| Formula | Space group | System | Theory | Computed VBM–CBM gap [eV] |
|---|---|---|---|---|
| Re3Ga | #63 | at 6 GPa | DFT-r2SCAN | 0.0 |